Computed values

- K4AgAuAs2 (C2/m): PBEsol mean electron mass 0.31 m_e
- ordered Mg0.5Zn0.5Se (P-4m2): mBJ mean electron mass 0.23 m_e